With r²SCAN, we obtain for Mg₂GdCu intermetallic (No. 139) a formation enthalpy of 0.08 eV per atom.

With PBEsol, we obtain for Ba₂LuWO₆ (barium lutetium tungsten oxide) (No. 123) (P4/mmm-ordered, unlike-pair fraction 33%) a computed electronic band gap of 0.00 eV.

Calculations on GaAl₂B₂Sb₅ (No. 160) (R3m-ordered, unlike-pair fraction 10%) with mTASK yield a computed electronic band gap of 0.00 eV.

Calculations on Mo4CrW5Co2 (C2/m) with LDA (remark: doubtful: it includes the strain energy of another functional's geometry) yield a formation enthalpy of 0.27 eV per atom.